1. amorphous InGaZnO4 (cooled at 3 K/ps), Ga atom (neighbours O at 1.80, 1.81 and 1.88 Å; nearest metal In at 2.93 Å; 1.71 Å from the defect) with the most spin in its sphere at an O vacancy (charge +1; the missing O was bonded to 2 In and 1 Ga; nearest metals Ga at 1.7 Å, In at 1.9 Å, In at 2.4 Å, Zn at 3.2 Å and Zn at 3.3 Å): DFT-r2SCAN (remark: a learned potential made the glass; this form is never the stable one in HSE06) net s spin on the atom (in its PAW sphere) 0.060 electrons, net p spin on the atom (in its PAW sphere) 0.098 electrons, net d spin on the atom (in its PAW sphere) 0.014 electrons